Relaxed structures from a DFT study of the aqueous equilibrium [Ru(CH2N5)(H2O)5]⁺ ⇌ [Ru(CH2N5)(OH)(H2O)4] + H⁺; ligand, in any protonation state: 5-aminotetrazolate

They can include metastable forms and fragments. Learned potentials proposed many of the starting structures.

A dissolved species (1 C, 11 H, 5 N, 5 O and 1 Ru atoms, singlet), relaxed in B3LYP-D4 in a continuum of water:
23
pbc="F F F"
Ru -0.248 -0.481 -0.996
N 1.496 1.94 3.393
C 0.624 1.415 2.463
N 1.012 0.761 1.356
N -0.147 0.5 0.724
N -1.167 0.964 1.396
N -0.709 1.555 2.515
H 2.396 1.467 3.446
H 1.086 2.1 4.31
O -0.315 -1.57 -2.919
O -0.044 1.231 -2.131
O 1.893 -0.685 -0.846
O -0.491 -2.385 0.105
O -2.388 -0.202 -0.955
H -0.238 -0.956 -3.669
H -1.147 -2.046 -3.073
H 0.297 1.951 -1.582
H 2.353 -0.198 -1.55
H 2.072 -0.177 -0.02
H -1.323 -2.843 -0.097
H 0.204 -3.033 -0.094
H -2.679 0.406 -1.657
H -2.539 0.286 -0.12

A dissolved species (1 C, 11 H, 5 N, 5 O and 1 Ru atoms, singlet), relaxed in B3LYP-D4 in a continuum of water:
23
pbc="F F F"
Ru -1.112 -0.123 0.469
N 3.794 0.992 -1.216
C 2.446 0.71 -1.252
N 1.706 0.438 -0.164
N 0.462 0.301 -0.657
N 0.443 0.48 -1.951
N 1.697 0.742 -2.365
H 4.277 0.849 -2.099
H 4.292 0.585 -0.428
O -2.31 -0.096 -1.325
O -1.612 1.858 0.777
O -2.894 -0.574 1.699
O -0.77 -2.287 0.209
O 0.255 -0.08 2.14
H 0.143 -2.553 0.405
H 0.361 -0.929 2.599
H -0.816 2.373 0.974
H -1.663 0.138 -2.023
H -3.199 0.239 2.136
H -2.739 -1.202 2.422
H -2.954 0.632 -1.324
H 1.112 0.084 1.681
H -0.92 -2.58 -0.705

A dissolved species (1 C, 11 H, 5 N, 5 O and 1 Ru atoms, singlet), relaxed in B3LYP-D4 in a continuum of water:
23
pbc="F F F"
Ru -0.635 0.22 -0.321
N 2.55 -1.112 -0.302
C 2.078 -0.624 0.888
N 0.859 -0.067 1.02
N 0.785 0.357 2.301
N 1.899 0.062 2.906
N 2.74 -0.556 2.052
H 3.265 -1.83 -0.225
H 1.792 -1.303 -0.978
O 0.066 -1.144 -1.735
O -1.32 1.72 1.155
O -1.794 -1.311 0.646
O -2.263 0.48 -1.774
O 0.536 1.734 -1.306
H -1.535 -1.449 1.572
H -1.985 -0.048 -2.545
H -0.32 -2.013 -1.553
H 0.063 2.159 -2.04
H -0.763 1.494 1.935
H -2.745 -1.112 0.679
H -2.374 1.384 -2.112
H 1.338 1.361 -1.71
H -2.238 1.6 1.447

A dissolved species (1 C, 11 H, 5 N, 5 O and 1 Ru atoms, singlet), relaxed in B3LYP-D4 in a continuum of water:
23
pbc="F F F"
Ru -0.193 0.832 0.058
N -0.029 -2.484 -0.697
C 0.944 -2 0.171
N 1.03 -0.705 0.52
N 2.017 -0.637 1.435
N 2.49 -1.839 1.627
N 1.841 -2.723 0.844
H -0.084 -1.948 -1.564
H 0.079 -3.478 -0.893
O 1.352 2.158 -0.315
O -0.147 1.333 2.15
O -1.878 -0.576 0.412
O -0.134 0.36 -2.04
O -1.538 2.528 -0.353
H 2.159 1.833 0.108
H -0.9 0.974 2.648
H 0.639 0.897 2.531
H -2.687 -0.359 -0.077
H -1.581 -1.443 0.054
H -0.915 0.659 -2.535
H 0.613 0.845 -2.432
H -1.018 3.339 -0.482
H -2.058 2.436 -1.169

A dissolved species with 12 outer waters (1 C, 35 H, 5 N, 17 O and 1 Ru atoms, singlet), relaxed in B3LYP-D4 in a continuum of water:
59
pbc="F F F"
Ru 0.243 0.119 -1.017
N 1.206 2.166 3.788
C 0.494 1.628 2.732
N 1.045 1.261 1.568
N -0.008 0.865 0.822
N -1.117 0.995 1.494
N -0.836 1.476 2.719
H 2.176 1.855 3.827
H 0.744 2.05 4.69
O 0.654 -0.759 -2.99
O 0.491 2.05 -1.832
O 2.346 0.065 -0.552
O -0.012 -1.899 -0.249
O -1.852 0.192 -1.552
H 1.016 -0.06 -3.583
H -0.167 -1.087 -3.416
H 1.016 2.597 -1.23
H 2.944 0.478 -1.236
H 2.416 0.604 0.264
H -0.33 -1.929 0.686
H -0.633 -2.474 -0.761
H -2.076 1.134 -1.782
H -2.472 -0.069 -0.813
O 1.745 1.52 -3.984
H 1.546 2.109 -4.726
H 1.23 1.864 -3.164
O 2.65 -2.614 0.124
H 1.685 -2.654 -0.052
H 2.844 -1.703 -0.182
O 2.073 -1.512 2.639
H 1.947 -0.593 2.34
H 2.369 -1.978 1.822
O -1.925 -1.596 -3.544
H -2.09 -0.868 -2.892
H -2.553 -1.473 -4.271
O -1.96 2.808 -2.083
H -2.127 3.05 -3.006
H -0.959 2.639 -2.018
O -2.033 -0.589 4.191
H -1.715 0.265 3.81
H -2.984 -0.605 4.003
O 1.244 5.009 3.261
H 2.109 5.348 3.537
H 1.276 4.047 3.478
O 3.936 1.002 -2.494
H 3.253 1.28 -3.155
H 4.42 1.812 -2.27
O -3.341 -0.388 0.578
H -2.612 0.081 1.059
H -3.219 -1.348 0.765
O -0.601 -2.241 2.426
H -1.121 -1.654 3.022
H 0.345 -2.042 2.623
O -2.918 -3.132 0.957
H -2.103 -3.041 1.488
H -2.596 -3.334 0.054
O -1.772 -3.48 -1.599
H -1.409 -4.322 -1.911
H -1.92 -2.927 -2.405

A dissolved species with 12 outer waters (1 C, 35 H, 5 N, 17 O and 1 Ru atoms, singlet), relaxed in B3LYP-D4 in a continuum of water:
59
pbc="F F F"
Ru -0.242 -0.274 -0.065
N 3.154 -1.088 -0.143
C 2.632 -0.617 1.041
N 1.354 -0.238 1.214
N 1.28 0.168 2.504
N 2.45 0.051 3.063
N 3.324 -0.434 2.174
H 3.999 -1.641 -0.018
H 2.438 -1.576 -0.693
O 0.524 -1.959 -1.116
O -1.196 1.467 0.84
O -1.13 -1.714 1.241
O -2.016 -0.278 -1.381
O 0.688 1.159 -1.395
H -1.343 -1.367 2.135
H -2.034 -1.126 -1.89
H 0.708 -2.678 -0.495
H 0.055 1.428 -2.1
H -0.617 2.014 1.429
H -1.918 -2.206 0.896
H -1.954 0.455 -2.039
H 1.526 0.883 -1.86
H -2.002 1.26 1.384
O -1.474 1.918 -2.88
H -1.64 2.223 -3.784
H -1.624 2.689 -2.273
O -4.283 -0.541 0.129
H -3.533 -0.317 -0.476
H -5.084 -0.21 -0.304
O 5.988 -0.946 2.721
H 5.022 -0.781 2.535
H 6.027 -1.866 3.022
O 1.23 3.621 -0.288
H 1.133 2.726 -0.698
H 2.064 3.98 -0.626
O -1.662 -2.794 -2.206
H -0.74 -2.551 -1.839
H -1.534 -3.147 -3.098
O -3.187 -3.105 0.109
H -3.781 -2.325 0.07
H -2.756 -3.13 -0.774
O -1.625 3.667 -0.826
H -0.703 3.983 -0.768
H -1.615 2.887 -0.223
O 1.688 -1.783 -3.479
H 1.273 -1.921 -2.573
H 2.221 -2.575 -3.642
O 2.995 0.442 -2.552
H 2.636 -0.351 -3.022
H 3.309 0.063 -1.699
O -3.345 0.844 2.345
H -3.759 0.259 1.67
H -2.789 0.274 2.913
O -1.206 -0.407 3.661
H -0.309 -0.1 3.368
H -1.06 -0.936 4.459
O 0.511 3.014 2.288
H 0.991 2.214 2.57
H 0.938 3.292 1.443
